{"compound": "Zr3Ni4Ge4", "space_group": "#71", "method": "r2SCAN + SOC", "remark": "The undoped crystal's own electrons and holes change the coefficient by 10 μV/K or more up to 10²⁰ per cm³ at 300 K, up to 10²¹ at 600 K and up to 10²¹ at 900 K, and the second set's often at heavier doping and lower temperature too. Those values hang on the overlap, and on giving electrons and holes the same relaxation time. HSE06 gives these bands no gap", "intrinsic σ/τ at 300 K [×10¹⁸ per Ω m s]": 72, "intrinsic σ/τ at 600 K [×10¹⁸ per Ω m s]": 81, "intrinsic σ/τ at 900 K [×10¹⁸ per Ω m s]": 88}
{"compound": "In3CrF6", "space_group": "Fm-3m", "method": "r2SCAN+U", "remark": "has imaginary modes", "min. phonon freq. (imag. as negative) [1/cm]": -91, "highest lattice vibrational frequency [1/cm]": 543, "highest zone-center longitudinal optical phonon frequency [1/cm]": 543}
{"compound": "M-dysprosium tantalate", "method": "r2SCAN", "mean vibrational wavenumber of the Dy sublattice [1/cm]": 140, "mean vibrational wavenumber of the Ta sublattice [1/cm]": 186, "mean vibrational wavenumber of the O sublattice [1/cm]": 462}
{"compound": "SrAs", "space_group": "#189", "method": "r2SCAN+rVV10 and r2SCAN", "Raman shift of the strongest line [1/cm]": 206, "Raman peak area percent (strongest line)": 75, "absolute Raman scattering efficiency of the strongest line [×10⁻⁹ per cm per sr]": 19000, "Raman efficiency (total) [×10⁻⁹ per cm per sr]": 25000, "average ion-clamped dielectric constant": 7.36}